When Tl4PaU3O12 (Im-3m) is calculated with r2SCAN+U, the atomic volume is 16.4 Å^3/atom.

We ran r²SCAN on NbV3C2P2 (P3m1) and found that its atomic volume is 11.7 Å^3/atom.

When Ba2LuUO6 (I4/m) is calculated with r2SCAN+U, the atomic volume is 16.1 Å^3/atom.

We ran r²SCAN on MgZnGa14 (Cmmm) and found that its atomic volume is 17.6 Å^3/atom.

When Rh2PdGa3 (P4/mmm) is calculated with r²SCAN, the atomic volume is 13.9 Å^3/atom.

When Bi4V2O11 (P2/c) is calculated with r²SCAN, the atomic volume is 14.4 Å^3/atom.

We ran r²SCAN on YPt2Au3 (Imm2) and found that its atomic volume is 18.6 Å^3/atom.

We ran r2SCAN+rVV10 on Ba3NpS6 (R-3c) and found that its atomic volume is 30.3 Å^3/atom.